We ran HSE06 on MgSn2O3 in Pnma and found that its E_form is -1.7 eV atom⁻¹.
We ran r2SCAN+rVV10 on a Co_i center in ordered Cd0.875Zn0.125Te in F-43m and found that its net cell magnetic moment change ΔM for one added Co atom is 2.93 μB.
When tetragonal BaO2 in I4/mmm (start: r²SCAN, carriers: holes) is calculated with G₀W₀@r2SCAN, the hole mass mh at the G_0W_0 level (min. over directions) is 1.34 m₀, the hole mass mh at the G_0W_0 level (max. over directions) is 5.73 m₀, the assured hole density-of-states effective mass (G0W0) is 3.53 m₀, the Nv*K* (holes, G_0W_0) is 1.8 and the assured Fermi surface complexity factor for holes from G0W0 is 1.8.
We ran r2SCAN on the AlPt15Sn4 (115) surface in P4/mmm (remark: on (115), with the saddle 0.14 eV below the gas) and found that its DFT-r2SCAN reaction barrier for H2O dissociation starting from the free molecule and clean surface is 0.00 eV.